DFT (r2SCAN) predicts that NiPdPtAl in Pmmm has a computed band gap of 0.00 eV.